Formula	Space group	Case	Method	Remark	Result
In4Al4P3As5	Cm	neutral In_Al (next to 4 As), 32-atom cell, μ_i = μ_i(pure element)	PBEsol	-	ΔE_f 0.67 eV
(10-10)-oriented La2CrAl3 surface	P6_3/mmc	14.8 Å slab	MACE-MPA-0 (machine-learned potential)	-	surface energy per unit area 0.84 J/m^2
Sn3GeC4	Cm	-	r2SCAN	-	mean atomic volume 21.1 Å³/atom
CsZn4P3	P4/mmm	Al substituting for Zn, 1 in 16	r2SCAN+D3(BJ)	-	calculated gap between the highest occupied and lowest unoccupied levels 0.000 eV
IrAl3	P63/mmc	Ga substituting for Ir, 5.56% Ga	r2SCAN	-	lattice constant a 4.282 Å; lattice constant c 7.726 Å; ⟨d_NN⟩ (dopant site, 11-fold coordination) 2.758 Å; change in average atomic volume 0.289 %
Nb5Si2P	Fmmm	-	SOGGA	-	DOS within ~0.4 eV of E_F 0.523 states/eV per atom
La2NTe	Cccm	Br substituting for Te, 1 in 8	r2SCAN	-	substitution energy E_sub -0.15 eV
Nb2V2C3	R3m	Mn_Nb (6-fold site), substituted fraction x = 1/8	PBEsol	-	DOS within ~0.4 eV of E_F 0.563 states/eV per atom
(110)-oriented ordered Mg0.5Zn0.5S surface	I-42d	7.8 Å slab	HISS	-	electron affinity 2.82 eV
HfCoPdIn	F-43m	Ni substituting for Pd, 1 in 8	r2SCAN	doubtful: it includes the strain energy of another functional's geometry	substitution energy E_sub 1.10 eV
CuInSn	-	thin film exposing the (101) face, t_film ≈ 11 Å, surface ∥ parent {111}_cubic, outermost In → Bi	HSE06	-	work function φ 4.17 eV
InTaO4	Cmmm	(100) surface, 16.9 Å film	r2SCAN+D3(BJ)-ATM	-	surface energy per unit area 2.51 J/m^2
CsRu2As2	I4/mmm	(101) surface, 15.5 Å film	r2SCAN	-	average nearest-neighbor distance 2.655 Å; slab thickness between the outermost nuclei 14.39 Å; separation of the closest pair of atoms 2.353 Å
NbRhPtCu	I-4m2	Fe_Rh, substituted fraction x = 1/8	r2SCAN	-	substitution energy E_sub 1.29 eV
Na2LaYSe4	P2/m	Sb_Se (next to 1 La, 3 Na and 2 Y), substituted fraction x = 1/16	HSE06	-	calculated largest eigenvalue gap in the neighborhood of the Fermi level 1.013 eV; calculated gap between the highest occupied and lowest unoccupied levels 0.595 eV; total spin moment per cell 1 μ_B; largest atomic spin magnetic moment 0.488 μ_B
AlB2-type VB2	-	Br_B, substituted fraction x = 1/16	GAM	-	DOS within ~0.4 eV of E_F 0.468 states/eV per atom
AgCu4In	F-43m	neutral Cu_Ag, supercell of 24 atoms	r2SCAN+D3(BJ)	-	DOS within ~0.4 eV of E_F 0.338 states/eV per atom
Zr4N3	P-1	Mo_Zr (5-fold site), substituted fraction x = 1/16	r2SCAN	-	lattice constant a 3.248 Å; unit-cell parameter b 5.596 Å; lattice constant c 5.593 Å; ⟨d_NN⟩ (dopant site, 5-fold coordination) 2.293 Å; change in average atomic volume -1.361 %
Sn5Si4Ge	Cm	-	r2SCAN	-	E_form 0.14 eV/atom
AuCuIn	-	thin film exposing the (001) face, ~14 Å thick, indexed on the ordered crystal's axes, outermost In replaced by Sn	r2SCAN	doubtful	work function φ 4.47 eV
(110)-oriented Na2Tl3Br5 surface	C2/m	8.4 Å slab	GAM	-	calculated electronic band gap 2.92 eV
Ti5Ta3N4	P4mm	Nb_Ti (site 1 of 5), substituted fraction x = 1/20	r2SCAN+SOC	-	DOS within ~0.4 eV of E_F 0.635 states/eV per atom
CaSc4Zn5	P4/mmm	(101) surface, 9.9 Å film	mBEEF	-	DOS within ~0.2 eV of E_F 0.947 states/eV per atom
BaPt2Ga2	-	thin film exposing the (100) face, thickness ~9 Å, Al replacing the outermost Ga atoms	PBEsol	-	work function φ 3.49 eV